Simulation summary

- monoclinic AlB3N2P2 (Cm, #8), isolated sheet, 2-layer stack: rev-vdW-DF2 absorptance of the freestanding film at 589 nm 0.386 %, absorptance of the freestanding film at 193 nm 28.37 %
- hexagonal VGaO3 (P63/mmc, #194): HSE magnetization M 0.40 μB per atom
- La4GeTe3 (Cmmm), Se substituting for Te (site 2 of 2), 1 in 12: SG4 (remark: doubtful: it includes the strain energy of another functional's geometry) substitution energy E_sub -0.82 eV
- tetragonal ordered Ba0.5Sr0.25Ca0.25 (P4mm, #99): r²SCAN electronic density of states near the Fermi level (within about 0.4 eV) 1.319 states/eV per atom
- sodium niobate (phase Q), neutral O-site vacancy (site 2 of 4), 40-atom supercell: r²SCAN (remark: doubtful: a label or description may not fit the structure that was computed) calculated largest energy gap near the Fermi level 2.604 eV; vs lab value: undoped NaNbO3 (orthorhombic, Pmc21): optical gap = 3.52 eV (powder, diffuse reflectance Tauc plot)
- monoclinic La2AuSi2 (C2/m, #12): r²SCAN electronic density of states near the Fermi level (within about 0.4 eV) 0.629 states/eV per atom
- tetragonal Sr2AgZn4Ga3 (P-4m2, #115), neutral Zn self-interstitial, 30-atom host supercell, chemical potentials taken from the elemental phases: HSE (remark: doubtful: it includes the strain energy of another functional's geometry) defect formation enthalpy ΔH_f 1.69 eV
- orthorhombic scandium(III) telluride (Sc2Te3) (Fddd, #70), (1 0 0) face, 8.1 Å slab: GGA-PBEsol calculated smallest valence-to-conduction band gap at the same k-point 0.367 eV
- orthorhombic Sc2InAlN4 (Pmm2, #25), C substituting for N (site 1 of 8), x_C = 6.25%: TASK M_tot per cell 0.919 μ_B, largest local spin magnetic moment μ_spin 0.284 μ_B
- Ti2TaZn (P4/mmm), (110) surface, 6.8 Å film: r²SCAN mean nearest-neighbour (NN) spacing 2.723 angstrom, separation of the film's two opposite outermost atomic planes 4.480 angstrom, minimum nearest-neighbour distance 2.705 angstrom
- GdAgSi (P-62m), (10-10) surface, 18.1 Å film: r²SCAN surface energy 1.49 J/m^2
- orthorhombic silver selenide (Ag2Se) (Pnma, #62), (1 0 0) face, 10.5 Å slab: HISS (remark: doubtful: it includes the strain energy of another functional's geometry) surface energy 0.32 J/m^2
- cubic TaMnFeSn (F-43m, #216): GGA-PBEsol E_form -0.16 eV/atom
- monoclinic LiYbW2O8 (P2/c, #13), neutral Yb-site vacancy, 48-atom host supercell, chemical potentials taken from the elemental phases: GGA-PBEsol (remark: doubtful) defect formation enthalpy ΔH_f 11.73 eV
- trigonal Au4In3Sb3 (P3m1, #156), (11-20) face, 9.1 Å slab: r²SCAN (remark: doubtful: it includes the strain energy of another functional's geometry) surface energy 0.49 J/m^2
- trigonal LaInAl (P31m, #157), Ge substituting for In, 1-in-9 replacement: r²SCAN+SOC electronic density of states near the Fermi level (within about 0.4 eV) 0.546 states/eV per atom
- cubic RhAuCu4 (F-43m, #216), neutral Au antisite on the Cu site, 24-atom host supercell, chemical potentials taken from the elemental phases: PET-OMat-S (machine-learned potential) defect formation enthalpy ΔH_f 0.53 eV
- TiHf4NbC6 (P3m1), P substituting for C (site 1 of 6), 1 in 24: optB88-vdW (remark: doubtful) electronic density of states near the Fermi level (within about 0.4 eV) 0.210 states/eV per atom
- triclinic CoSb2O3Br2 (P-1, #2): HISS (remark: not the ground state) magnetization M 0.38 μB per atom
- monoclinic BaSr3Ge2As4 (P21, #4): PBEsol+D3(BJ) volume 26.5 Å^3/atom
- triclinic CaNb3O8 (P1, #1): r²SCAN electronic density of states near the Fermi level (within about 0.4 eV) 0.253 states/eV per atom
- monoclinic WMo3Se7Te (Pm, #6), neutral H at an interstitial site, 24-atom host supercell, chemical potentials taken from the elemental phases: r²SCAN (remark: doubtful: it includes the strain energy of another functional's geometry) defect formation enthalpy ΔH_f 1.09 eV
- MgZn2S2Se (Cm), Ag substituting for Mg, 1 in 6: r²SCAN+D4 (remark: doubtful: the moment doesn't fit the electron count, so bands are partly filled on this k-mesh) M_tot per cell 0.861 μ_B, largest local spin magnetic moment μ_spin 0.167 μ_B
- Co4AsSb3 (Pmm2), P substituting for As, 1 in 4: BEEF-vdW (remark: doubtful: it includes the strain energy of another functional's geometry) substitution energy E_sub -0.25 eV
- hexagonal perovskite barium nickelate, Cs substituting for Ba, 1-in-6 replacement: HSE calculated largest energy gap near the Fermi level 3.096 eV, calculated energy separation between the highest filled and lowest empty states 0.000 eV
- Hf5NiSb3 (P63/mcm), neutral N interstitial, 36-atom cell, from the pure elements: GGA-PBEsol defect formation enthalpy ΔH_f -1.47 eV
- orthorhombic Ti2Sn (Cmcm, #63): r²SCAN a-axis lattice constant 3.604 angstrom, cell parameter along the b axis 13.80 angstrom, unit-cell parameter c 4.416 angstrom, D_calc 6.486 g/cm3, mean nearest-neighbour (NN) spacing 2.865 angstrom, minimum nearest-neighbour distance 2.863 angstrom
- MgLaGa2Al (I-4m2), (100) surface, 10.8 Å film: r²SCAN work function 3.91 eV
- hexagonal SnSSe (P63mc, #186), isolated sheet, 1-layer-thick film: LDA electron band mass 0.33 m_0
- rhombohedral MgCd3Zn2O6 (R3, #146), neutral Cd-site vacancy, 24-atom supercell: r²SCAN M_tot per cell 2 μ_B, largest local spin magnetic moment μ_spin 0.469 μ_B
- monoclinic ScTa5Nb10C8 (Pm, #6), pair in the close arrangement: r²SCAN+SOC electronic density of states near the Fermi level (within about 0.4 eV) 0.419 states/eV per atom
- triclinic PdSeICl (P-1, #2): HSEsol calculated smallest valence-to-conduction band gap at the same k-point 1.510 eV